[M11-L] θ-CuAl₂, Cd atom occupying a Cu lattice site (CdCu), doped with 6.25% cadmium: density of states within about 0.4 eV of the Fermi level = 0.327 states/eV per atom
[HSE06 hybrid DFT] TiSrO₃ (#148), (112̄0) surface plane, t_film = 10.7 Å: calculated band gap = 5.22 eV [experiment: bulk TiSrO3 (perovskite): band gap = 3.2 eV (indirect, approximate)]
[BLYP] PdHfSb (#62), (010) surface plane, t_film = 6.5 Å: density of states within about 0.2 eV of the Fermi level = 0.471 states/eV per atom
[MACE-MPA-0 (machine-learned potential)] NiRh₂MgN (#123), Ga atom occupying a Ni lattice site (GaNi), 1 out of 6 (remark: doubtful): substitution energy = 0.38 eV